First-principles data

HISS gives Sc_{In}^{×} (10-fold site) in hexagonal Sc3Co2In4 (No. 174) (supercell of 27 atoms) a density of states within about 0.4 eV of the Fermi energy of 0.300 states/eV per atom, a spin polarisation near the Fermi level of -6.24 %, a cell spin magnetic moment of 4.509 μ_B and a largest single-site spin moment (m_max) of 1.745 μ_B.

PBEsol predicts that orthorhombic In8Ge2Sb4SeS (No. 38) has an average volume per atom of 31 Å³ per atom.

M06-SX predicts that V_{K}^{×} (8-fold site) in tetragonal K3CrO8 (No. 121) (supercell of 24 atoms) has a calculated widest DOS gap near the Fermi level EF of 2.905 eV, a calculated energy separation between the highest filled and lowest empty states of 0.284 eV, a cell spin magnetic moment of 1 μ_B and a largest single-site spin moment (m_max) of 1.792 μ_B.

r²SCAN+SOC predicts that tetragonal Sc2RuSn (No. 123) has an average volume per atom of 20 Å³ per atom.